GeSiO4 (space group #20), (110) slab, 15.2 Å film
functional: LDA
VBM depth below vacuum: 8.6 eV

GeSiCSn (space group #160)
functional: optB86b-vdW
DOS within ~0.2 eV of EF: 0.048 states/eV per atom